Calculated properties

Within rev-vdW-DF2//r²SCAN+rVV10, the reaction Si-H* + ZrCl4 → Si-ZrCl3* + HCl (ligand exchange on a hydrogen-ended surface) on Si(111) with all top-layer Si atoms singly H-terminated (slab area 1.15 nm² per cell) (remark: not checked against measurements) is found to have an activation barrier (from the adsorbed state) of 1.91 eV, a transition-state energy (relative to the separated reactants) of 1.51 eV, a reverse barrier (from the adsorbed products) of 0.32 eV and an overall barrier (largest rise from any state to a later one, desorption included) of 1.91 eV. Within rev-vdW-DF2//r²SCAN+rVV10, the etch step (*O)3Si(CH3) + HF(g) + NH3(g) → (*O)2SiF(CH3) + *OH + NH3(g) (HF breaking the Si-O back bond, with NH3 as the proton's relay) on a-SiO2 with a surface Si-CH3 concentration of 4.1 × 10¹⁴ cm⁻² (at the Si atom initially coordinated to three O at 1.62, 1.64 and 1.67 Å and one C at 1.85 Å, breaking the 1.62 Å bond, 1.45 nm² supercell) (remark: r2SCAN+rVV10 missed its lab check on barriers; may include the release of crowding strain; one patch of a glass that a learned potential made; one site of one small amorphous model) is found to have an activation barrier (from the adsorbed state) of 0.63 eV, a transition-state energy (relative to the separated reactants) of -0.46 eV and a reverse barrier (from the adsorbed products) of 0.21 eV.